| formula | case | functional | remark | log10 of the defect's diffusivity in cm²/s (charge +1, at 100 °C) | log10 of the defect's diffusivity in cm²/s (charge +1, at 200 °C) | log10 of the defect's diffusivity in cm²/s (charge +1, at 300 °C) | log10 of the defect's diffusivity in cm²/s (charge +1, at 400 °C) |
|---|---|---|---|---|---|---|---|
| H interstitial in 1:2:1 (In:Ga:Zn) amorphous In-Ga-Zn oxide | 171-atom sample no. 8 | r²SCAN + transition-state theory | a learned potential made the glass; the activation energy is too high, to judge by measurements | -20.0 | -16.0 | -13.4 | -11.7 |